Calculations on a (2 0 1)-oriented surface of In6Tl5KSe12 in P4/nbm with r²SCAN+rVV10 yield a surface energy σ of 0.39 J m-2.